At the PET-MAD-S 1.6 (machine-learned potential) level, Pt (P6_3/mmc) (remark: without LO-TO splitting) shows a highest optical phonon frequency at Γ of 170 cm⁻¹.